Computed values

1. La2Pd4GeSi3 (space group P-4m2): r²SCAN plasma energy 4.65 eV, RMS Fermi velocity 5.54 ×10⁵ m/s, interconnect figure of merit ρλ 13.2 ×10⁻¹⁶ Ω m², minimum plasma frequency 2.83 eV, maximum plasma energy ħω_p 5.34 eV, product of resistivity and electron mean free path along the most favourable axis 10.2 ×10⁻¹⁶ Ω m²
2. Ba3CaIrO6 (space group R-3c): r²SCAN mn* parallel to the (001) plane 4.7 m0, me* along c 7.5 m0